Crystal; Symmetry; Case; Functional; Carbon-13 contact hyperfine coupling [MHz]; Dipolar ¹³C hyperfine coupling constant T (A∥ = a_iso + 2T) [MHz]; Atomic spin population (Voronoi partitioning) [electrons]
4H-SiC; P63mc; C on Si's site next to Cl on C's site, 4H polytype, charge 0, spin 1/2, on the hexagonal site of C and the quasi-cubic site of Si, about Cs symmetry, nucleus: C with 4 Si at 1.83 to 1.91 Å, 1.83 Å from the atom with the most spin, mean of 2 alike; PBEsol on HSE06 geometries; 21.7; 1.91; 0.031
cubic diamond (carbon); -; Mo on a lattice site, charge -1, spin 1/2, about D2d symmetry, nucleus: C with 4 C at 1.52 to 1.54 Å, 5.06 Å from the atom with the most spin, mean of 4 alike; PBEsol on HSE06 geometries; 3.62; 0.15; 0.002